Computed values

H interstitial near the interface of SiO₂ on the (0001) and (000-1) faces of 4H-SiC, model 3, d = 4.9 Å into 4H-SiC, interface 1, 4H-SiC (0001) (Si face)/SiO₂, q = +1: bonded to 1 C + 1 Si, q = -1: bonded to 3 Si
functional: HSE
remark: one site in one model; this method missed its lab check
Fermi level above the 4H-SiC VBM at which charge states +1 and -1 have equal formation energy: 1.84 eV
EC − ε(+1/-1) of 4H-SiC: 1.30 eV
E(+1/-1) − EV, with EV of amorphous SiO₂: 4.29 eV
separation between the amorphous SiO₂ conduction-band edge and the +1/-1 trap level, EC − Et: 3.18 eV